Computed values

Crystal  Symmetry  Functional  Remark  Result
HfTh2Te7  P21/m  r2SCAN+rVV10  -  heat of formation -1.13 eV/atom
Nb2Ti2As3  I213  r2SCAN  the magnetic order is undecided  largest local moment 0.52 μB; magnetisation μ_0M 0.15 T; unsigned degree of spin polarisation at E_F 1 %; magnetic energy difference ΔE = E_other − E_FM (lowest-energy other order) 2 meV per magnetic atom